Simulation summary

rock salt hafnium mononitride(001) surface, 4.5 Å thick film by PBEsol -> vacuum work function 2.84 eV; vs lab value: HfN (Fm-3m): work function 3.7 eV
Sc$_{2}$InAl$_{3}$N$_{6}$(10$\bar{1}$0) surface [P31m, #157], 9.8 Å thick film by LDA -> ionization potential (IP) 4.59 eV
SrGa2H2 [P-3m1], Zr substituting for Sr, 1 in 8 by PBE -> D(E) averaged from about 0.4 eV below to about 0.4 eV above E$_{F}$ 0.155 states/eV per atom
Ta$_{3}$Ru$_{5}$B$_{2}$ [P4/mbm, #127], hafnium atom occupying a tantalum lattice site (8-fold site), 1/12 substitution by r2SCAN -> substitution energy -0.32 eV